Computed values

Compound & System & Functional & Remark & Transition level ε(+/−) measured down from the CBM [eV] \\
\hline
Cl on O's site in amorphous InGaZnO4 of low density (5.53 g/cm³) & at an O site originally bonded to Zn at 2.07 Å, In at 2.09 Å, In at 2.15 Å, Zn at 2.17 Å & DFT-HSE06 & a learned potential made the glass; not checked against measurements; one site in one model & -0.41 \\